Simulation summary

clean monoclinic ZrO$_{2}$($\bar{1}$11) slab, surface Zr atom (bonded to 6 O, and to Br of the adsorbate; 1.1 Å below the adsorbate-free surface's top heavy atom) beside intact adsorbed HBr, coverage 0.75 per nm²
functional: r2SCAN ΔSCF on r2SCAN+rVV10 geometries
remark: its lab check passed, but had no case like this; its calibration, in a metal, may not carry over; at best metastable, as a reacted form is lower; less sure for a transition metal in a compound
core-level Zr 3d5/2 binding energy (from the vacuum level of the adsorbate-free surface, calibrated to one measured line): 186.92 eV